rutile titania, ε_[001] = -1.6%, uniaxial
functional: PBE+D3(BJ)-ATM
static dielectric constant ε$_{0}$: 612.4
experiment: unstrained TiO2 (rutile, P42/mnm): static permittivity 114 (pigment)